Relaxed structures from a DFT study of the step O-MoOCl3* + H → O-MoOCl2* + HCl (earlier: MoOCl4 binds at O-H and loses Cl as HCl) on α-cristobalite SiO2(101) with 4.9 single silanols per nm²

They can include metastable forms, forms that only their symmetry keeps from distorting, and reference structures, such as a clean host or a free molecule. Many lattices were held, and may come from another functional. Learned potentials proposed many of the starting structures, and made any amorphous part.

A slab (2 Cl, 15 H, 1 Mo, 65 O and 32 Si atoms, net moment 1 μB), relaxed in r2SCAN+rVV10 with the first 40 atoms held:
115
Lattice="12.8567 0 0 -2.0524 12.6918 0 0 0 21" pbc="T T F"
H 7.08 2.814 4.75
H 3.353 5.987 4.75
H -0.375 9.16 4.75
H 8.755 12.333 4.75
H 1.73 0.184 5.224
H 10.859 3.357 5.224
H 7.132 6.53 5.224
H 3.405 9.703 5.224
O 5.86 1.102 6.082
Si 6.589 2.542 6.105
O 2.133 4.275 6.082
Si 2.862 5.715 6.105
O 11.262 7.448 6.082
Si -0.866 8.888 6.105
O 7.535 10.621 6.082
Si 8.264 12.061 6.105
O 9.267 0.518 6.524
O 5.539 3.691 6.524
O 1.812 6.864 6.524
O 10.941 10.037 6.524
Si 2.254 0.295 6.593
O 0 2.816 6.648
Si 11.383 3.467 6.593
O 9.129 5.989 6.648
Si 7.656 6.64 6.593
O 5.402 9.162 6.648
Si 3.929 9.813 6.593
O 1.675 12.335 6.648
O 2.383 1.84 7.04
O 11.512 5.013 7.04
O 7.785 8.186 7.04
O 4.058 11.358 7.04
Si 5.232 0.017 7.095
Si 1.505 3.19 7.095
Si 10.634 6.363 7.095
Si 6.907 9.536 7.095
O 7.806 2.577 7.164
O 4.078 5.75 7.164
O 0.351 8.923 7.164
O 9.481 12.096 7.164
Si 9.108 1.721 7.608
O 10.41 2.677 7.616
Si 5.375 4.893 7.608
O 6.682 5.845 7.616
Si 1.649 8.064 7.603
O 2.953 9.019 7.618
Si 10.78 11.238 7.6
O -0.774 12.195 7.619
O 5.233 0.646 8.581
O 1.551 3.849 8.556
O 10.664 6.989 8.581
O 6.926 10.165 8.58
O 8.952 1.17 9.123
O 5.159 4.348 9.115
O 1.426 7.486 9.094
O 10.574 10.67 9.098
Si 4.587 0.436 10.045
O 0.053 2.237 9.997
Si 0.866 3.647 9.988
O 9.148 5.391 10.022
Si 9.984 6.78 10.025
O 5.443 8.543 10.028
Si 6.256 9.947 10.029
O 1.77 11.698 10.073
O 3.561 1.648 10.349
O -0.155 4.859 10.263
O 9.009 8.026 10.33
O 5.268 11.182 10.349
Si 1.922 7.681 10.624
Si 11.066 10.878 10.627
Si 9.399 1.396 10.668
Si 5.636 4.54 10.654
O 3.393 7.052 10.816
O -0.329 10.241 10.847
O 7.108 3.911 10.851
O 10.887 0.815 10.95
O 2.047 9.244 11.011
O -1.648 12.462 10.965
O 5.775 0.48 11.141
Si 12.45 1.145 11.094
O 9.492 2.962 11.058
O 2.017 3.666 11.112
Si 8.638 4.331 11.147
O 5.767 6.102 11.069
Si 4.918 7.475 11.14
Si 1.214 10.623 11.15
O 11.133 6.765 11.168
O 7.416 9.951 11.157
Si 3.313 2.768 11.501
Si -0.387 5.908 11.479
Si 8.756 9.114 11.506
Si 5.03 12.293 11.509
O 8.367 0.584 11.604
O 4.593 3.75 11.609
O 0.88 6.905 11.593
O 10.011 10.132 11.595
O 0.027 1.779 12.582
O 8.91 4.949 12.627
O 5.153 8.099 12.625
O 1.457 11.275 12.616
H -0.247 2.7 12.75
O -0.588 5.025 12.837
H 8.635 5.858 12.804
H 4.853 9.001 12.795
O 2.966 2.008 12.877
O 8.548 8.309 12.906
O 4.785 11.499 12.908
H 11.406 5.103 13.261
H 7.68 8.409 13.314
H 0.807 11.128 13.315
H 3.962 11.705 13.366
Mo 1.714 1.341 14.154
Cl -1.286 11.916 14.185
O 0.91 2.418 15.124
Cl 3.425 0.684 15.522

A slab (2 Cl, 15 H, 1 Mo, 65 O and 32 Si atoms, net moment 1 μB), relaxed in rev-vdW-DF2 with the first 40 atoms held:
115
Lattice="12.8567 0 0 -2.0524 12.6918 0 0 0 21" pbc="T T F"
H 7.08 2.814 4.75
H 3.353 5.987 4.75
H -0.375 9.16 4.75
H 8.755 12.333 4.75
H 1.73 0.184 5.224
H 10.859 3.357 5.224
H 7.132 6.53 5.224
H 3.405 9.703 5.224
O 5.86 1.102 6.082
Si 6.589 2.542 6.105
O 2.133 4.275 6.082
Si 2.862 5.715 6.105
O 11.262 7.448 6.082
Si -0.866 8.888 6.105
O 7.535 10.621 6.082
Si 8.264 12.061 6.105
O 9.267 0.518 6.524
O 5.539 3.691 6.524
O 1.812 6.864 6.524
O 10.941 10.037 6.524
Si 2.254 0.295 6.593
O 0 2.816 6.648
Si 11.383 3.467 6.593
O 9.129 5.989 6.648
Si 7.656 6.64 6.593
O 5.402 9.162 6.648
Si 3.929 9.813 6.593
O 1.675 12.335 6.648
O 2.383 1.84 7.04
O 11.512 5.013 7.04
O 7.785 8.186 7.04
O 4.058 11.358 7.04
Si 5.232 0.017 7.095
Si 1.505 3.19 7.095
Si 10.634 6.363 7.095
Si 6.907 9.536 7.095
O 7.806 2.577 7.164
O 4.078 5.75 7.164
O 0.351 8.923 7.164
O 9.481 12.096 7.164
Si 9.108 1.716 7.63
O 10.42 2.677 7.647
Si 5.377 4.888 7.629
O 6.691 5.846 7.647
Si 1.649 8.058 7.624
O 2.962 9.019 7.648
Si 10.781 11.234 7.624
O -0.764 12.195 7.649
O 5.229 0.651 8.595
O 1.553 3.856 8.569
O 10.667 7 8.592
O 6.933 10.176 8.59
O 5.152 4.329 9.143
O 1.416 7.462 9.121
O 10.565 10.66 9.133
O 8.928 1.154 9.151
O 0.063 2.202 10.01
Si 0.855 3.637 10.006
O 9.156 5.364 10.037
Si 9.976 6.777 10.041
O 5.441 8.524 10.037
Si 6.245 9.948 10.042
Si 4.573 0.429 10.067
O 1.767 11.672 10.099
O -0.196 4.842 10.28
O 8.971 8.018 10.341
O 3.526 1.64 10.374
O 5.232 11.181 10.352
Si 9.404 1.361 10.703
Si 5.651 4.516 10.69
Si 1.933 7.644 10.66
Si 11.073 10.849 10.673
O 3.409 6.989 10.844
O 7.124 3.856 10.884
O -0.32 10.182 10.891
O 10.895 0.743 10.958
O -1.609 12.436 11.042
Si 12.458 1.12 11.136
O 9.537 2.934 11.112
O 5.818 6.086 11.109
O 2.093 9.215 11.052
O 5.759 0.496 11.182
O 2.004 3.686 11.151
Si 8.659 4.304 11.185
O 11.122 6.784 11.205
Si 4.935 7.454 11.172
O 7.4 9.971 11.195
Si 1.229 10.589 11.198
Si 3.297 2.765 11.542
Si -0.408 5.889 11.519
Si 8.731 9.098 11.546
Si 5.009 12.277 11.548
O 0.887 6.869 11.646
O 8.369 0.555 11.664
O 4.598 3.738 11.662
O 10.012 10.102 11.656
O -0.009 1.787 12.632
O 8.934 4.937 12.675
O 5.174 8.091 12.666
O 1.485 11.218 12.686
H -0.307 2.715 12.786
H 8.646 5.854 12.85
H 4.859 9 12.837
O 2.942 1.999 12.928
O -0.636 4.991 12.88
O 8.497 8.272 12.946
O 4.743 11.46 12.946
H 11.327 5.056 13.268
H 7.592 8.337 13.305
H 0.755 11.204 13.339
H 3.863 11.605 13.344
Mo 1.693 1.418 14.254
Cl -1.217 11.954 14.305
O 0.82 2.514 15.168
Cl 3.386 0.886 15.695

A slab (2 Cl, 15 H, 1 Mo, 65 O and 32 Si atoms, net moment 1 μB), relaxed in PBEsol with the first 40 atoms held:
115
Lattice="12.8567 0 0 -2.0524 12.6918 0 0 0 21" pbc="T T F"
H 7.08 2.814 4.75
H 3.353 5.987 4.75
H -0.375 9.16 4.75
H 8.755 12.333 4.75
H 1.73 0.184 5.224
H 10.859 3.357 5.224
H 7.132 6.53 5.224
H 3.405 9.703 5.224
O 5.86 1.102 6.082
Si 6.589 2.542 6.105
O 2.133 4.275 6.082
Si 2.862 5.715 6.105
O 11.262 7.448 6.082
Si -0.866 8.888 6.105
O 7.535 10.621 6.082
Si 8.264 12.061 6.105
O 9.267 0.518 6.524
O 5.539 3.691 6.524
O 1.812 6.864 6.524
O 10.941 10.037 6.524
Si 2.254 0.295 6.593
O 0 2.816 6.648
Si 11.383 3.467 6.593
O 9.129 5.989 6.648
Si 7.656 6.64 6.593
O 5.402 9.162 6.648
Si 3.929 9.813 6.593
O 1.675 12.335 6.648
O 2.383 1.84 7.04
O 11.512 5.013 7.04
O 7.785 8.186 7.04
O 4.058 11.358 7.04
Si 5.232 0.017 7.095
Si 1.505 3.19 7.095
Si 10.634 6.363 7.095
Si 6.907 9.536 7.095
O 7.806 2.577 7.164
O 4.078 5.75 7.164
O 0.351 8.923 7.164
O 9.481 12.096 7.164
Si 9.11 1.719 7.625
O 10.418 2.677 7.635
Si 5.38 4.893 7.623
O 6.69 5.848 7.635
Si 1.652 8.061 7.62
O 2.959 9.021 7.636
Si 10.783 11.237 7.62
O -0.766 12.196 7.638
O 5.209 0.639 8.598
O 1.549 3.844 8.569
O 10.668 6.993 8.588
O 6.935 10.168 8.587
O 5.177 4.358 9.146
O 1.441 7.477 9.122
O 10.579 10.691 9.14
O 8.944 1.185 9.157
O 0.045 2.23 10.034
Si 0.849 3.652 10.006
O 9.128 5.398 10.041
Si 9.971 6.793 10.033
O 5.391 8.575 10.036
Si 6.236 9.968 10.032
Si 4.563 0.448 10.075
O 1.719 11.719 10.134
O -0.184 4.872 10.257
O 8.987 8.051 10.308
O 5.258 11.228 10.317
O 3.549 1.683 10.387
Si 9.383 1.408 10.715
Si 5.638 4.578 10.698
Si 1.911 7.684 10.67
Si 11.042 10.888 10.691
O 3.386 7.06 10.92
O 10.871 0.819 11.014
O 7.104 3.936 10.954
O 2.042 9.256 11.041
O -0.353 10.246 10.955
O 9.489 2.977 11.123
O 1.998 3.711 11.144
O 5.786 6.148 11.101
O -1.667 12.469 11.072
O 5.756 0.503 11.176
Si 12.437 1.169 11.173
Si 8.647 4.361 11.21
O 11.113 6.796 11.192
Si 4.919 7.518 11.191
O 7.384 9.969 11.184
Si 1.2 10.631 11.234
Si 3.3 2.812 11.539
Si -0.416 5.905 11.5
Si 8.718 9.104 11.524
Si 5.01 12.294 11.528
O 0.862 6.898 11.639
O 8.35 0.589 11.663
O 4.578 3.806 11.659
O 9.978 10.125 11.655
O 0.004 1.839 12.652
O 8.986 5.005 12.679
O 5.23 8.159 12.667
O 1.51 11.203 12.728
H -0.286 2.773 12.796
O -0.667 5.003 12.85
H 8.732 5.939 12.836
H 4.954 9.086 12.826
O 2.951 2.068 12.938
O 8.462 8.254 12.903
O 4.737 11.45 12.905
H 11.261 5.035 13.163
H 7.525 8.278 13.19
H 0.76 11.349 13.347
H 3.827 11.547 13.251
Mo 1.705 1.545 14.272
Cl -1.093 12.06 14.35
O 0.782 2.637 15.126
Cl 3.356 1.144 15.771
